[B2GP-PLYP-D3(BJ)//ωB97X-D3(BJ)] gas-phase ion-pair formation e⁻ + SiCl2(NMe3) → SiCl(NMe3)⁺ + Cl⁻ + e⁻ (remark: not checked against measurements): thermochemical threshold at 0 K = 6.66 eV
[HSE] near-interface V_O in a SiO2/Si3N4 stack, interface 1, depth 0.2 Å into a-Si3N4, 2 silicon neighbors (remark: one site in one model; shallow levels aren't counted; the carrier is trapped on other atoms nearby): preferred charge state for a Fermi level at the valence band top of amorphous Si3N4 = 0.00 e, q at E_F = E_CBM of amorphous Si3N4 = -1 e
[ωB97X-D3(BJ)] TS(TiI4 + SiH2Cl2 → Ti(SiHCl2)I3 + HI, gas-phase silylation), singlet PES: d(H–I) of the forming bond = 1.65 Å, Mayer bond order of the forming H-I bond = 0.77
[RPBE//rev-vdW-DF2] the reaction Al(CH3)3Cl* → Al(CH3)2Cl* + CH3* on Al/Ni-terminated NiAl(110): activation barrier relative to the adsorbed reactant = 0.16 eV
[B2GP-PLYP-D3(BJ)//ωB97X-D3(BJ)] MoCl2⁺ formation from gas-phase MoHCl2 (e⁻ + MoHCl2 → MoCl2⁺ + H + 2e⁻) (remark: not checked against measurements): thermochemical threshold at 0 K = 10.97 eV
[ωB97M-V/C-PCM//B3LYP-D4] the aqueous cleavage of the Si-N bond of Si(NH2)3-N(SiH3)2 (a cluster model of silicon nitride) by H3PO4 with H3O⁺, 3 further explicit waters, etchant at 1 mol/L, its parts already together, associative path (remark: this method missed its lab check; probably overstates the barrier, as another protonated group would leave first; ωB97M-V's Si-N barriers are far below those from measured etch rates): Gibbs energy of activation at 25 °C taken as the largest increase from the reactants or any preceding minimum = 73.2 kJ mol⁻¹, log10 of the Eyring rate constant per bond (s⁻¹) at 25 °C and 1 M preassociated etchant = 0.0
[HSE06 ΔSCF] heterostructure of SiO2 on 4H-SiC with (1-100) substrate orientation, Si atom (bonded to 4 C at 1.84 to 1.91 Å; 1.8 Å from the defect's centre; 1.1 Å into the 4H-SiC from the interface) at a C dangling bond (backed by three Si) (charge 0; spin moment 1 μB; 1.4 Å into the 4H-SiC from the interface) in a stack (remark: atoms' shifts narrowly missed their lab check; one small model of the interface; the mean of any spin-split line; the frozen core made Si's shifts 12% too large in test molecules): Si 2p binding energy shift with respect to the same atom without the defect = -0.05 eV
[r2SCAN+rVV10] (Zn, Si)-codoped w-AlN with Zn on 25% and Si on 25% of cation sites, zero pressure, single Al24Zn12Si12N48 SQS realization, uniform (no nucleation or domain walls) switching through the layered hexagonal structure (remark: this method missed its lab check; real films switch at far lower fields): intrinsic coercive field for forward switching, from the steepest slope of the energy path = 46.0 MV/cm, intrinsic coercive field from the maximum slope of the switching path, backward = 44.2 MV/cm